Computed values

| compound | system | theory | remark | result |
|---|---|---|---|---|
| a vacancy of O at the 180° domain wall on (11-20) in wurtzite ZnO | the armchair inversion boundary, charge 0, one defect per 116 Å² of wall, wall moving held flat | r2SCAN on r2SCAN+rVV10 geometries | not checked against measurements | migration barrier for the domain-wall step through the defect, easier direction 0.941 eV; ΔE‡ of the domain-wall step through the defect, harder direction 0.941 eV; ΔE$_{barrier}$ for the DW to pass the defect, overall, easier direction 1.070 eV; overall barrier to wall passage through the defect, higher-barrier direction 1.070 eV; energy barrier for moving the defect-free domain wall over the same wall area 0.966 eV |
| Sn in place of Zn at the 180° domain wall on (21-30) in wurtzite ZnO | an IDB* with a kink every 2½ cells, whose step moves those kinks, charge +2, one defect per 89 Å² of wall | PBEsol on r2SCAN+rVV10 geometries | not checked against measurements; uncorrected for its images' field, which can attract the wall | migration barrier for the domain-wall step through the defect, easier direction 0.143 eV; ΔE‡ of the domain-wall step through the defect, harder direction 0.146 eV; ΔE$_{barrier}$ for the DW to pass the defect, overall, easier direction 0.780 eV; overall barrier to wall passage through the defect, higher-barrier direction 0.782 eV |
| La in place of Al at the 180° domain wall on (10-10) in wurtzite AlN | the zigzag inversion boundary IDB*, charge 0, one defect per 185 Å² of wall, wall moving held flat | r2SCAN+rVV10 | not checked against measurements; the path didn't fully converge | migration barrier for the domain-wall step through the defect, easier direction 6.022 eV; ΔE‡ of the domain-wall step through the defect, harder direction 6.137 eV; ΔE$_{barrier}$ for the DW to pass the defect, overall, easier direction 6.182 eV; overall barrier to wall passage through the defect, higher-barrier direction 6.254 eV |
| O vacancy at the 180° domain wall on (010) in polar orthorhombic (Pca2₁) Hf$_{0.5}$Zr$_{0.5}$O$_{2}$ | with the tetragonal pattern kept and the polar layers in register, cations ordered in planes that alternate along c, at -2% biaxial strain across the polar axis, charge 0, defect at (0.25, 0.75, 0.25) of the non-polar parent's cell, 3-fold O site, one defect per 53 Å² of wall, wall moving with oxygen staying in its cation tetrahedron | r2SCAN+rVV10 | not checked against measurements | migration barrier for the domain-wall step through the defect, easier direction 0.110 eV; ΔE‡ of the domain-wall step through the defect, harder direction 0.195 eV; ΔE$_{barrier}$ for the DW to pass the defect, overall, easier direction 0.255 eV; overall barrier to wall passage through the defect, higher-barrier direction 0.293 eV; energy barrier for moving the defect-free domain wall over the same wall area 0.115 eV |
| polar orthorhombic Pca2₁ Hf$_{0.5}$Zr$_{0.5}$O$_{2}$ with a proton bound to O at the 180° domain wall on (110) | tetragonal pattern switched across the wall, aligned polar layers, cations layer-ordered with planes alternating along c, charge state +1, defect position (0.25, 0.75, 0.25) relative to the non-polar parent cell, O site of coordination 3, one defect per 74 Å² of wall, oxygen moving across the cation plane as the wall steps | LDA on r2SCAN+rVV10 geometries | not checked against measurements; depends on the cell's width; uncorrected for its images' field, which can attract the wall | migration barrier for the domain-wall step through the defect, easier direction 0.184 eV; ΔE‡ of the domain-wall step through the defect, harder direction 0.277 eV; ΔE$_{barrier}$ for the DW to pass the defect, overall, easier direction 0.410 eV; overall barrier to wall passage through the defect, higher-barrier direction 0.410 eV |